DFT results

Calculations on S_Si-C_Si in Si (charge +1, spin 1/2, about C3v symmetry, nucleus: S with 3 Si at 2.30 to 2.31 Å, part of the defect, 3.21 Å from the atom with the most spin) with PBEsol on HSE06 geometries (remark: sensitive to the k-mesh; the isotropic part lacks core polarization) yield a ³³S hfcc a_iso of 26.4 MHz and a uniaxial hyperfine constant (A∥ − a)/2 of sulfur-33 of 0.23 MHz.

Calculations on the point defect S_O in low quartz (SiO2) (charge +1, spin 1/2, about C1 symmetry, nucleus: S with 2 Si at 2.17 to 2.18 Å, part of the defect and with the most spin) with PBEsol on HSE06 geometries (remark: the isotropic part lacks core polarization) yield a ³³S hfcc a_iso of 21.3 MHz and a uniaxial hyperfine constant (A∥ − a)/2 of sulfur-33 of 71.8 MHz.